First-principles data

- wurtzite ZnO (P63mc, hexagonal), substitutional Cu on the Zn site next to a Zn vacancy defect, charge 0, spin 3/2, about C1 symmetry, nucleus: O with 1 Cu at 1.94 Å and 3 Zn at 1.94 to 2.01 Å, 1.94 Å from the atom with the most spin: DD-PBE0 on HSE06 geometries (remark: sensitive to the k-mesh) ¹⁷O hyperfine coupling (A_xx + A_yy + A_zz)/3 -3.34 MHz, electron–nuclear dipolar coupling constant T for ¹⁷O (A∥ = A_iso + 2T) 2.22 MHz, site spin magnetisation (Voronoi-cell integration) 0.071 electrons
- free-standing wurtzite (P6_3mc) GaN(0001) slab with 2 cation layers, 2×2 cell, with 3 × (F⁻ added on the positive face and H⁺ added on the negative face) per 35 Å² cell: HSE06 on r2SCAN+rVV10 geometries (remark: not checked against measurements; sensitive to the arrangement of H; the k-mesh can miss a band edge) ionization potential of the positively poled surface 7.70 eV, ionization energy of the negative polar surface 4.71 eV, χ (P⁺ surface) 4.47 eV, electron affinity (negative polarization face) 1.47 eV, theoretical energy band gap (counting any surface states) 3.24 eV
- conversion of adsorbed Rh(CH2CHCH2)2 and adsorbed oxygen into adsorbed Rh(CH2CHCH2)(CH2CHCH) and adsorbed OH on Rh(111): harmonic transition-state theory on rev-vdW-DF2 (remark: this method missed its lab check on barriers) log₁₀(k_1/s⁻¹), forward step, per site with θ = 1 for each adsorbed reactant, T = 200 °C -1.1, log₁₀(k_1/s⁻¹), forward step, per site with θ = 1 for each adsorbed reactant, T = 300 °C 1.4, log₁₀(k_1/s⁻¹), forward step, per site with θ = 1 for each adsorbed reactant, T = 400 °C 3.1, log10 of the reverse rate coefficient in s⁻¹ per surface site at 300 °C, for unit coverages of the reacting species -0.5
- T-phase (P42/nmc) ZrO2 (101) film with 5 layers of metal ions and vacuum on both sides, indexed on a 3.6 × 3.6 × 5.2 Å cell, with 4 × (O added as a peroxide) on each face per 45 Å² cell: r2SCAN+rVV10 (remark: not checked against measurements) mean bond length of peroxide O bound to 3 cations (at the face with the higher vacuum level) 2.19 Å, mean Bader charge of peroxide O bound to 3 cations (at the face with the higher vacuum level) -0.80 e